| Compound | Space group | Method | Result |
|---|---|---|---|
| monoclinic Sr3CuAg | No. 12 | r2SCAN | elastic constant (C46) -0.1 GPa |
| double perovskite La2CoIrO6 | - | r2SCAN+U | elastic constant (C46) 1.4 GPa |
| Sr8GaAl2 | C2/m | r2SCAN | elastic constant (C44) 18.7 GPa; elastic constant (C55) 9.5 GPa; elastic constant (C66) 18.4 GPa; elastic constant (C15) -4.6 GPa; elastic constant (C25) 0.6 GPa; elastic constant (C35) -0.5 GPa |
| triclinic BaPdF5 | No. 2 | r2SCAN | elastic constant (C11) 63.0 GPa; elastic constant (C12) 27.7 GPa; elastic constant (C13) 34.2 GPa; elastic constant (C22) 79.1 GPa; elastic constant (C23) 35.9 GPa; elastic constant (C33) 58.3 GPa |
| Fr2TeO2F4 | C2/m | r2SCAN | elastic constant (C11) 42.7 GPa; elastic constant (C12) 20.9 GPa; elastic constant (C13) 13.4 GPa; elastic constant (C22) 41.0 GPa; elastic constant (C23) 14.6 GPa; elastic constant (C33) 27.1 GPa |
| triclinic Y(HSO4)3·H2O | No. 2 | r2SCAN | elastic constant (C11) 75.8 GPa; elastic constant (C12) 11.8 GPa; elastic constant (C13) 27.7 GPa; elastic constant (C22) 41.7 GPa; elastic constant (C23) 10.8 GPa; elastic constant (C33) 62.1 GPa |
| triclinic C13H9F2NO | No. 2 | r2SCAN+rVV10 | elastic constant (C11) 27.5 GPa; elastic constant (C12) 13.0 GPa; elastic constant (C13) 7.2 GPa; elastic constant (C22) 17.9 GPa; elastic constant (C23) 8.8 GPa; elastic constant (C33) 53.9 GPa |
| monoclinic GeSeF | No. 12 | r2SCAN+rVV10 | elastic constant (C44) 10.9 GPa; elastic constant (C55) 5.4 GPa; elastic constant (C66) 10.5 GPa; elastic constant (C15) 1.8 GPa; elastic constant (C25) -2.5 GPa; elastic constant (C35) -6.6 GPa |
| monoclinic BaAl2P2 | No. 14 | r2SCAN | elastic constant (C44) 45.0 GPa; elastic constant (C55) 39.5 GPa; elastic constant (C66) 30.0 GPa; elastic constant (C15) -17.2 GPa; elastic constant (C25) 6.9 GPa; elastic constant (C35) -5.6 GPa |
| orthorhombic Al5As3S3 | No. 25 | r2SCAN | elastic constant (C44) 29.0 GPa; elastic constant (C55) 43.0 GPa; elastic constant (C66) 15.2 GPa |
| monoclinic Ca3Mg7In4 | No. 12 | r2SCAN | elastic constant (C46) -0.6 GPa |
| orthorhombic YCo2Zn3 | No. 74 | r2SCAN | elastic constant (C44) 59.0 GPa; elastic constant (C55) 56.8 GPa; elastic constant (C66) 46.3 GPa |
| monoclinic C10H7N3O5Zn | No. 9 | r2SCAN+rVV10 | elastic constant (C11) 99.7 GPa; elastic constant (C12) 23.9 GPa; elastic constant (C13) 51.9 GPa; elastic constant (C22) 20.6 GPa; elastic constant (C23) 19.9 GPa; elastic constant (C33) 99.5 GPa |
| orthorhombic Ti3AlB4 | No. 47 | r2SCAN | elastic constant (C11) 508 GPa; elastic constant (C12) 92.0 GPa; elastic constant (C13) 82.7 GPa; elastic constant (C22) 362 GPa; elastic constant (C23) 117 GPa; elastic constant (C33) 367 GPa |
| tetragonal La2IrPdP2O2 | No. 115 | r2SCAN | elastic constant (C11) 194 GPa; elastic constant (C12) 58.5 GPa; elastic constant (C13) 72.8 GPa; elastic constant (C33) 126 GPa; elastic constant (C44) 36.7 GPa; elastic constant (C66) 24.9 GPa |
| Y4MnSe7 | Cm | r2SCAN+rVV10 | elastic constant (C11) 105 GPa; elastic constant (C12) 41.3 GPa; elastic constant (C13) 49.5 GPa; elastic constant (C22) 136 GPa; elastic constant (C23) 41.6 GPa; elastic constant (C33) 111 GPa |
| triclinic V4O5F7 | No. 1 | r2SCAN+U | elastic constant (C44) 69.2 GPa; elastic constant (C55) 73.7 GPa; elastic constant (C66) 42.7 GPa; elastic constant (C14) -33.0 GPa; elastic constant (C15) 3.6 GPa; elastic constant (C16) -0.4 GPa |
| tetragonal VNi12Sn3 | No. 123 | r2SCAN | elastic constant (C11) 291 GPa; elastic constant (C12) 149 GPa; elastic constant (C13) 153 GPa; elastic constant (C33) 284 GPa; elastic constant (C44) 113 GPa; elastic constant (C66) 115 GPa |
| orthorhombic WMnRhIr | No. 47 | r2SCAN | elastic constant (C11) 460 GPa; elastic constant (C12) 201 GPa; elastic constant (C13) 189 GPa; elastic constant (C22) 330 GPa; elastic constant (C23) 157 GPa; elastic constant (C33) 320 GPa |
| monoclinic La7Zn3 | No. 12 | r2SCAN | elastic constant (C11) 67.6 GPa; elastic constant (C12) 24.1 GPa; elastic constant (C13) 23.9 GPa; elastic constant (C22) 54.4 GPa; elastic constant (C23) 25.1 GPa; elastic constant (C33) 51.5 GPa |
| orthorhombic Ag(O2)F | No. 20 | r2SCAN | elastic constant (C11) 28.3 GPa; elastic constant (C12) 22.7 GPa; elastic constant (C13) 16.6 GPa; elastic constant (C22) 58.1 GPa; elastic constant (C23) 18.3 GPa; elastic constant (C33) 27.9 GPa |
| orthorhombic La2PdTe | No. 63 | r2SCAN+rVV10 | elastic constant (C44) 22.5 GPa; elastic constant (C55) 49.9 GPa; elastic constant (C66) 13.9 GPa |
| orthorhombic Cs2SiP2 | No. 72 | r2SCAN+rVV10 | elastic constant (C44) 0.3 GPa; elastic constant (C55) 15.8 GPa; elastic constant (C66) 2.0 GPa |
| hexagonal Mg2RuGe | No. 194 | r2SCAN | elastic constant (C11) 203 GPa; elastic constant (C12) 107 GPa; elastic constant (C13) 52.4 GPa; elastic constant (C33) 111 GPa; elastic constant (C44) 52.8 GPa |
| CdZnS2 | Pna21 | r2SCAN | elastic constant (C44) 21.6 GPa; elastic constant (C55) 20.4 GPa; elastic constant (C66) 24.2 GPa |
| tetragonal Ag2MnGaS4 | No. 82 | r2SCAN | elastic constant (C11) 76.6 GPa; elastic constant (C12) 63.2 GPa; elastic constant (C13) 58.5 GPa; elastic constant (C33) 75.7 GPa; elastic constant (C44) 18.6 GPa; elastic constant (C66) 23.3 GPa |
| orthorhombic Sr2NiAuSn4 | No. 38 | r2SCAN | elastic constant (C11) 107 GPa; elastic constant (C12) 31.8 GPa; elastic constant (C13) 54.5 GPa; elastic constant (C22) 78.0 GPa; elastic constant (C23) 41.9 GPa; elastic constant (C33) 110 GPa |
| triclinic Fe4As5O13 | No. 2 | r2SCAN+U | elastic constant (C45) 6.5 GPa; elastic constant (C46) -3.1 GPa; elastic constant (C56) -5.5 GPa |
| monoclinic Y5ZrSb6 | No. 12 | r2SCAN+rVV10 | elastic constant (C46) 23.1 GPa |
| triclinic MgCr2Sb2(PO4)4 | No. 2 | r2SCAN+U | elastic constant (C44) 29.3 GPa; elastic constant (C55) 24.9 GPa; elastic constant (C66) 24.4 GPa; elastic constant (C14) -7.1 GPa; elastic constant (C15) -7.8 GPa; elastic constant (C16) 9.3 GPa |
| monoclinic Ba2Cu2ThS5 | No. 12 | r2SCAN | elastic constant (C44) 28.6 GPa; elastic constant (C55) 31.2 GPa; elastic constant (C66) 38.0 GPa; elastic constant (C15) -2.1 GPa; elastic constant (C25) 0.8 GPa; elastic constant (C35) -14.1 GPa |
| cubic Ni8RhSe8 | No. 225 | r2SCAN | elastic constant (C11) 165 GPa; elastic constant (C12) 76.6 GPa; elastic constant (C44) 39.3 GPa |